Computed values

Q: What does PBE+D3 give for β-SiC (remark: doubtful: it includes the strain energy of another functional's geometry)?
A: The energy relative to the R3m structure is -0.38 meV/atom.

Q: What does PET-OMat-S (machine-learned potential) give for ZnS in P63/mmc?
A: The energy relative to the R3m structure is 343.1 meV/atom.